First-principles data

## Sr3MgP (Pm-3m, No. 221), V_Mg^{×} defect, 40-atom cell
r2SCAN results
density of states within about 0.4 eV of the Fermi level: 0.812 states/eV per atom

## Ti3Nb2C4 (C2/m, No. 12)
r²SCAN+rVV10 results
density of states within about 0.4 eV of the Fermi level: 0.337 states/eV per atom